DFT results

NbReS₂Se₂ (P3m1) was studied in r2SCAN+rVV10, where its N(E) within ~0.2 eV of EF equals 0.704 states/eV per atom.
delafossite CoO₂Pt was studied in PBEsol, where its ρ0λ within the basal plane equals 13.21 10⁻¹⁶ Ω m².
Within MACE-MPA-0 (machine-learned potential), Cd₅Mg₃ (P3m1) is found to have a cell volume per atom of 22.5 A^3/atom.
CPb₄Si₃ (P3m1) was studied in PBE, where its cell volume per atom equals 28.0 A^3/atom.